Calculated properties

| Formula | Symmetry | Functional | E_form [eV/atom] |
|---|---|---|---|
| Hf6FeTe2 | P-62m | r2SCAN | -0.40 |